Calculated properties

| compound | theory | remark | adatom adsorption energy E_ads (gas-phase atom as zero, negative if bound) [eV] |
|---|---|---|---|
| individual silver atom adsorbed on the (111) surface of iridium under an equibiaxial compressive strain of 3% | r2SCAN+rVV10 | this method missed its lab check on metal adatoms | -2.886 |